- tetragonal Ti2VC3(100) surface (I4/mmm, No. 139), 4.5 Å film: DFT-PBEsol (remark: doubtful) density of states within about 0.2 eV of the Fermi energy 0.465 states/eV per atom
- orthorhombic ordered In0.8Ga0.2Te (Immm, No. 71): HISS (remark: doubtful) density of states within about 0.2 eV of the Fermi energy 0.379 states/eV per atom
- monoclinic Ge2SbTe4 (C2/m, No. 12): r2SCAN+SOC density of states within about 0.2 eV of the Fermi energy 0.403 states/eV per atom
- HfTaGe (P4/nmm), (100) surface, 9.5 Å film: r2SCAN+SOC density of states within about 0.2 eV of the Fermi energy 0.773 states/eV per atom
- monoclinic Zr2S3(010) surface (C2/m, No. 12), 21.4 Å film: DFT (LDA) density of states within about 0.2 eV of the Fermi energy 0.382 states/eV per atom
- Pd6Ge2Sb (P-62m), (10-10) surface, 18.5 Å film: optB88-vdW density of states within about 0.2 eV of the Fermi energy 0.222 states/eV per atom
- tetragonal MgTa4Rh5(110) surface (P4/mmm, No. 123), 8.2 Å film: DFT-PBEsol density of states within about 0.2 eV of the Fermi energy 0.988 states/eV per atom
- hexagonal Y3Pd2Ga3Ge (P-62m, No. 189): DFT-r2SCAN density of states within about 0.2 eV of the Fermi energy 0.319 states/eV per atom
- Sc5Sb4Se (Immm): DFT-PBEsol density of states within about 0.2 eV of the Fermi energy 0.271 states/eV per atom, G_H 42.13 GPa, Hill-averaged Young's modulus 106.4 GPa, ν_H 0.263, polycrystalline longitudinal sound velocity 4.839 km/s, transverse acoustic velocity v_T in polycrystalline form 2.745 km/s
- cubic MnNi2Zn(110) surface (Fm-3m, No. 225), 8.0 Å film: DFT-HSE06 density of states within about 0.2 eV of the Fermi energy 0.271 states/eV per atom, maximum atom-resolved spin moment 4.247 μ_B
- Au3In3Sb (R-3), (10-11) surface, 13.2 Å film: DFT-r2SCAN density of states within about 0.2 eV of the Fermi energy 0.350 states/eV per atom
- tetragonal CoAg3Zn4(110) surface (P4/mmm, No. 123), 4.0 Å film: DFT-PBEsol density of states within about 0.2 eV of the Fermi energy 0.483 states/eV per atom, near-E_F spin polarization -26.40 %, maximum atom-resolved spin moment 1.452 μ_B
- cubic FeRhCoGa (F-43m, No. 216): HISS density of states within about 0.2 eV of the Fermi energy 0.151 states/eV per atom, near-E_F spin polarization 92.96 %, maximum atom-resolved spin moment 3.454 μ_B
- tetragonal Ti2NbCN2(110) surface (I4mm, No. 107), 8.6 Å film: DFT-r2SCAN density of states within about 0.2 eV of the Fermi energy 0.379 states/eV per atom
- Sc2ZnGa, slab model of the (110) surface, about 9 Å thick: GAM density of states within about 0.2 eV of the Fermi energy 0.928 states/eV per atom
- monoclinic Rh6CoPt2(100) surface (C2/m, No. 12), 10.8 Å film: DFT-r2SCAN density of states within about 0.2 eV of the Fermi energy 1.249 states/eV per atom, near-E_F spin polarization -2.63 %, maximum atom-resolved spin moment 2.340 μ_B
- hexagonal RuCo3 (P-6m2, No. 187): DFT-r2SCAN density of states within about 0.2 eV of the Fermi energy 0.951 states/eV per atom, mean carrier speed at the Fermi energy 3.288 10⁵ m/s, near-E_F spin polarization -24.75 %, maximum atom-resolved spin moment 1.861 μ_B
- tetragonal Pd3CuIn2(101) surface (P4/mmm, No. 123), 9.2 Å film: rev-vdW-DF2 density of states within about 0.2 eV of the Fermi energy 0.433 states/eV per atom
- tetragonal TiVZn4 (P4/mmm, No. 123): DFT-HSE06 density of states within about 0.2 eV of the Fermi energy 0.406 states/eV per atom
- HfPdAgIn (F-43m), (110) surface, 7.0 Å film: DFT-PBEsol (remark: doubtful) density of states within about 0.2 eV of the Fermi energy 0.767 states/eV per atom
- monoclinic La2PdZn(010) surface (P21/m, No. 11), 9.2 Å film: DFT-r2SCAN density of states within about 0.2 eV of the Fermi energy 0.771 states/eV per atom
- tetragonal BaCuGa3(100) surface (I4mm, No. 107), 6.6 Å film: DFT-PBEsol density of states within about 0.2 eV of the Fermi energy 0.646 states/eV per atom
- tetragonal BaCaPt(101) surface (P4/nmm, No. 129), 12.2 Å film: WC (remark: doubtful) density of states within about 0.2 eV of the Fermi energy 0.511 states/eV per atom
- rhombohedral Fe3CoNi3(11-20) surface (R3m, No. 160), 4.9 Å film: DFT-PBEsol density of states within about 0.2 eV of the Fermi energy 1.191 states/eV per atom, near-E_F spin polarization -63.31 %, maximum atom-resolved spin moment 2.936 μ_B
- tetragonal IrIn2(100) surface (I4/mcm, No. 140), 12.8 Å film: DFT-HSE06 density of states within about 0.2 eV of the Fermi energy 0.364 states/eV per atom
- orthorhombic Mn3Fe2Co(010) surface (Cmm2, No. 35), 5.9 Å film: DFT-PBEsol (remark: doubtful) density of states within about 0.2 eV of the Fermi energy 1.245 states/eV per atom, near-E_F spin polarization -2.34 %, maximum atom-resolved spin moment 2.803 μ_B
- MgY2Ag, slab model of the (110) surface, about 10 Å thick: optB88-vdW density of states within about 0.2 eV of the Fermi energy 1.073 states/eV per atom
- CoCuAl2 (Fm-3m): MVS density of states within about 0.2 eV of the Fermi energy 0.519 states/eV per atom, mean carrier speed at the Fermi energy 5.456 10⁵ m/s
- tetragonal GeP(110) surface (I4mm, No. 107), 10.0 Å film: DFT-r2SCAN density of states within about 0.2 eV of the Fermi energy 0.321 states/eV per atom
- Zn4Al3 (P63/m), (0001) surface, 11.5 Å film: DFT-PBEsol (remark: doubtful) density of states within about 0.2 eV of the Fermi energy 0.366 states/eV per atom
- tetragonal BaAuZnGa2(100) surface (I-4m2, No. 119), 9.2 Å film: DFT-PBEsol density of states within about 0.2 eV of the Fermi energy 0.541 states/eV per atom
- MoIr2 (Cmcm), (010) surface, 14.3 Å film: DFT-PBEsol density of states within about 0.2 eV of the Fermi energy 0.978 states/eV per atom